DFT results

formula; space group; case; method; remark; result
HfC; No. 225; bound H–vacancy pair, with the vacancy on the C site,; r2SCAN; not checked against measurements; "common logarithm of the vacancy content per matrix atom that puts half of the H in H–vacancy complexes at 100 °C -25.1; common logarithm of the vacancy content per matrix atom that puts half of the H in H–vacancy complexes at 400 °C -13.9; common logarithm of the vacancy content per matrix atom that puts half of the H in H–vacancy complexes at 800 °C -8.7"
O-deficient t-Hf0.25Zr0.75O2 (P42/nmc) with 3.12% of O sites vacant and uncompensated; -; stress-free, one quasi-random Zr24Hf8O62 cell; r2SCAN; not checked against measurements; "smallest of the three pseudocubic lattice parameters 5.079 Å; middle pseudocubic lattice parameter 5.079 Å; longest cell edge in the pseudocubic setting 5.209 Å"
Mo((CH3)3CN)2(N(CH3)2)2 adsorbed on Mo(110) precovered with 9.1 H per nm²; -; 1.75 nm² cell; optB88-vdW//rev-vdW-DF2; the same calculation in rev-vdW-DF2 missed its lab check on clean surfaces; "adsorption energy ΔE_ads (exothermic negative) -4.20 eV; ΔE_ads relative to the clean surface (positive = weaker adsorption) 0.48 eV"
*WOBr2 → *WBr2 + *O over W(110); -; -; harmonic transition-state theory on r²SCAN+rVV10//rev-vdW-DF2; the same calculation in rev-vdW-DF2 missed its lab check on barriers; "log10 of the forward rate coefficient in s⁻¹ at 200 °C 9.5; log10 of the forward rate coefficient in s⁻¹ at 300 °C 10.0; log10 of the forward rate coefficient in s⁻¹ at 400 °C 10.3; base-10 logarithm of the per-site reverse rate constant in s⁻¹ at 300 °C and unit coverages 1.6"
BPSG with an atomic ratio B:P:Si = 3:2:14 (modeled as Si28B6P4O75); -; reaction B-O + HCl → B-Cl + H-O of one molecule with one B-O bond, mean over 3 typical bonds; rev-vdW-DF2 on r²SCAN+rVV10 geometries; "the same calculation in r2SCAN+rVV10 missed its lab check on reaction energies; the glass is a bond-switching model; at some sites the attacked bond doesn't fully break"; energy of the product minus that of the free molecule plus the empty glass 0.54 eV
amorphous indium gallium zinc oxide (In:Ga:Zn = 10:1:1 in atomic ratio) with interstitial hydrogen; -; charge -1, as a hydroxyl whose O is bonded to Zn at 2.09 Å, In at 2.16 Å, In at 2.30 Å, with the next O 1.69 Å from H; r2SCAN; "a learned potential made the glass; this method's wavenumbers just missed their lab check"; "harmonic ν(O-H) 3230 cm^-1; d_O-H 0.987 Å; q_Bader(H) 0.61 e"
amorphous HfO2 with 6.7 OH per 100 Å² of surface; -; "reaction O-H* + HfCp2Cl2 → O-Hf(C5H5)2Cl* + HCl (HfCp2Cl2 = dichlorobis(cyclopentadienyl)hafnium) at a full inhibitor layer of acetylacetone (enol) (bound by Hacac + OH* → C5H7O2* + H2O; 3.3 per nm²), less one molecule per cell,, 1.19 nm² cell"; optB88-vdW//r²SCAN+rVV10; "not checked against measurements; a spectator ligand has slipped on or left its metal; one patch of a glass that a learned potential made"; reaction energy from the separated reactants to the separated products 2.29 eV
rock salt Al0.75Sc0.25N with Zr on 18.8% of the cation sites and compensating vacancies on 6.25% of the cation sites; -; stress-free, one quasi-random Al24Sc12Zr9N48 cell; r²SCAN+rVV10; -; "ECN of N 5.3; d_mean(N), bond length 2.120 Å"